Computed values

Calculations on CaNi2Hg (space group Pmma) with r2SCAN yield a shear modulus of elasticity of 40 GPa and an elastic modulus of 102 GPa. With r2SCAN, we obtain for UMoC<sub>2</sub> (space group Pnma) a shear modulus of elasticity of 145 GPa and an elastic modulus of 365 GPa. Calculations on AlGeO<sub>3</sub> (space group P-31m) with PBEsol yield a shear modulus of elasticity of 71 GPa and an elastic modulus of 181 GPa. With r2SCAN, we obtain for Sc5Ti3N8 (space group R-3m) a shear modulus of elasticity of 187 GPa and an elastic modulus of 447 GPa. With r2SCAN, we obtain for Cr<sub>3</sub>Ir<sub>7</sub> (space group P2<sub>1</sub>/m) a shear modulus of elasticity of 171 GPa and an elastic modulus of 421 GPa. Calculations on Nb<sub>6</sub>Ni<sub>7</sub> μ phase with r2SCAN yield a shear modulus of elasticity of 103 GPa and an elastic modulus of 265 GPa. With r²SCAN+rVV10, we obtain for Nb<sub>2</sub>Te<sub>2</sub>Se (space group P2<sub>1</sub>/m) a shear modulus of elasticity of 39 GPa and an elastic modulus of 99 GPa. Calculations on Sr<sub>2</sub>Ag<sub>3</sub> (space group Cmcm) with r2SCAN yield a shear modulus of elasticity of 15 GPa and an elastic modulus of 39 GPa. With r2SCAN, we obtain for Mo<sub>2</sub>AlC MAX phase (space group P6<sub>3</sub>/mmc) a shear modulus of elasticity of 128 GPa and an elastic modulus of 319 GPa. With r2SCAN, we obtain for Cu<sub>5</sub>Au<sub>6</sub>In (space group P2/m) a shear modulus of elasticity of 22 GPa and an elastic modulus of 63 GPa. With r2SCAN, we obtain for dihafnium silicide (Hf<sub>2</sub>Si) (space group P6<sub>3</sub>/mmc) a shear modulus of elasticity of 72 GPa and an elastic modulus of 184 GPa. Calculations on Cs2Ti5O11 (space group C2/m) with r²SCAN+U yield a shear modulus of elasticity of 23 GPa and an elastic modulus of 61 GPa. With r2SCAN, we obtain for Ni<sub>4</sub>In (space group I4/m) a shear modulus of elasticity of 60 GPa and an elastic modulus of 162 GPa. Calculations on Mg<sub>3</sub>PdCu (space group Cmcm) with PBEsol yield a shear modulus of elasticity of 32 GPa and an elastic modulus of 83 GPa. Calculations on Sc<sub>4</sub>Pd<sub>3</sub>In (space group Im-3m) with r2SCAN yield a shear modulus of elasticity of 39 GPa and an elastic modulus of 104 GPa. With PBEsol, we obtain for Er3CuAl3Ge2 (space group P-62m) a shear modulus of elasticity of 61 GPa and an elastic modulus of 150 GPa. With r²SCAN+rVV10, we obtain for Bi<sub>2</sub>Nb<sub>3</sub>S<sub>6</sub> (space group P6<sub>3</sub>/mcm) a shear modulus of elasticity of 27 GPa and an elastic modulus of 72 GPa. Calculations on Ba2PbOsO6 (space group C2/m) with r2SCAN yield a shear modulus of elasticity of 23 GPa and an elastic modulus of 63 GPa. With r²SCAN+rVV10, we obtain for Pd<sub>3</sub>Te<sub>4</sub> (space group R-3m) a shear modulus of elasticity of 25 GPa and an elastic modulus of 67 GPa. Calculations on CaCu4Sn2 (space group I4/mcm) with r2SCAN yield a shear modulus of elasticity of 32 GPa and an elastic modulus of 86 GPa. With r²SCAN+rVV10, we obtain for CsMn(SCN)<sub>3</sub> (space group P2<sub>1</sub>/c) a shear modulus of elasticity of 7 GPa and an elastic modulus of 19 GPa. With r2SCAN, we obtain for Er<sub>4</sub>P<sub>3</sub>Te (space group P6<sub>3</sub>/mmc) a shear modulus of elasticity of 61 GPa and an elastic modulus of 149 GPa. Calculations on Ba<sub>4</sub>Ti<sub>6</sub>Si<sub>4</sub>O<sub>25</sub> (space group C2/m) with r²SCAN+U yield a shear modulus of elasticity of 56 GPa and an elastic modulus of 146 GPa. Calculations on PdAg2S (space group Cmcm) with r2SCAN yield a shear modulus of elasticity of 15 GPa and an elastic modulus of 43 GPa.